compound; space group; case; functional; remark; result
low quartz (SiO2); -; C_O–Cu_i, charge 0, C1 symmetry, atom: the defect's C, with 2 Si and 1 Cu as neighbours; r2SCAN; -; "single-atom (Einstein) wavenumber (stiffest axis, with all other atoms held) 1066 cm-1; single-atom (Einstein) wavenumber (middle axis, with all other atoms held) 725 cm-1; single-atom (Einstein) wavenumber (softest axis, with all other atoms held) 416 cm-1"
diamond cubic Si; Fd-3m; interstitial C next to interstitial F, charge 0, Cs symmetry, atom: the defect's F, with 1 Si as neighbours; r2SCAN; -; "single-atom (Einstein) wavenumber (stiffest axis, with all other atoms held) 591 cm-1; single-atom (Einstein) wavenumber (middle axis, with all other atoms held) 272 cm-1; single-atom (Einstein) wavenumber (softest axis, with all other atoms held) 236 cm-1"
HfO2; Pca21; N on O's site next to Sr on Hf's site, charge 0, at a 3-fold site of O, C1 symmetry, atom: the defect's N, with 1 O, 3 Hf and 1 Sr as neighbours; r2SCAN; -; "single-atom (Einstein) wavenumber (stiffest axis, with all other atoms held) 771 cm-1; single-atom (Einstein) wavenumber (middle axis, with all other atoms held) 617 cm-1; single-atom (Einstein) wavenumber (softest axis, with all other atoms held) 349 cm-1"
beta-Si3N4; P63/m; O on N's site next to interstitial O, charge -1, Cs symmetry, atom: the defect's O with the longer distance to its nearest Si, with 2 Si as neighbours; r2SCAN; the structure may be metastable in r2SCAN; "single-atom (Einstein) wavenumber (stiffest axis, with all other atoms held) 874 cm-1; single-atom (Einstein) wavenumber (middle axis, with all other atoms held) 521 cm-1; single-atom (Einstein) wavenumber (softest axis, with all other atoms held) 363 cm-1"
4H-SiC; -; O_C–Ti_Si, 4H polytype, charge 0, Cs symmetry, atom: the defect's O, with 2 Si and 1 Ti as neighbours; RPBE at r²SCAN's lattice; the ground state's spin is unsure; single-atom (Einstein) wavenumber (stiffest axis, with all other atoms held) 711 cm-1